{"formula": "Co", "sg": "Fm-3m, no. 225", "case": "free-standing [111] nanowire (d = 0.47 nm), 10 atoms/cell, 300 K, I ∥ wire axis", "xc": "RPBE on rescaled PBEsol geometries", "remark": "not checked against measurements; partly reconstructed from the ideal cut; a lower magnetic state may have been missed", "conductance in the ballistic limit [G₀]": 2.70, "ballistic Landauer conductance per cross-sectional area G/A [×10¹⁵ S/m²]": 1.15, "Sharvin conductance per unit area relative to the bulk value": 0.738, "(σ/τ)/(σ/τ)_bulk at equal constant τ": 0.966, "ratio of majority-spin to total ballistic conductance [%]": 56}
{"formula": "Ta2Si", "sg": "I4/mcm, no. 140", "case": "free-standing [001] nanowire (d = 0.85 nm), wire stoichiometry Ta12Si6, 18 atoms in the 1D unit cell, temperature 300 K, axial current flow", "xc": "RPBE on rescaled r²SCAN geometries", "remark": "not checked against measurements; functionals differ widely on its moments", "conductance in the ballistic limit [G₀]": 2.78, "ballistic Landauer conductance per cross-sectional area G/A [×10¹⁵ S/m²]": 0.371, "Sharvin conductance per unit area relative to the bulk value": 0.747, "(σ/τ)/(σ/τ)_bulk at equal constant τ": 0.370, "ratio of majority-spin to total ballistic conductance [%]": 35}